First-principles data

Within optB88-vdW on rev-vdW-DF2 geometries, an ordered monolayer of the phosphonic acid C2H7O3P (R-PO(OH)2 → RPO3H* + ½ H2, R = ethyl) on pristine Ag(111) (coverage 3.47 molecules nm⁻², 1 per surface cell) (remark: not checked against measurements) is found to have a per-molecule reaction energy ΔEr (from the uncoated surface and gaseous reactant, ΔEr < 0 favorable) of -1.38 eV.

Within BEEF-vdW on rev-vdW-DF2 geometries, an ordered monolayer of the thiol C12H23F3S (R-SH → RS* + ½ H2, R = 12,12,12-trifluorododecyl) on pristine Ni(111) (coverage 3.21 molecules nm⁻², 1 per surface cell) (remark: not checked against measurements) is found to have a per-molecule reaction energy ΔEr (from the uncoated surface and gaseous reactant, ΔEr < 0 favorable) of -2.02 eV and a surface work function prior to functionalisation of 5.28 eV.